Calculated properties

In experiments on InNaS2 (R-3m), the band gap is 2.3 eV. When InNaS₂ (R-3m) (share: 17) is calculated with PBE0 with 17% exact exchange, the Eg (PBE0, α = 17%) is 2.97 eV.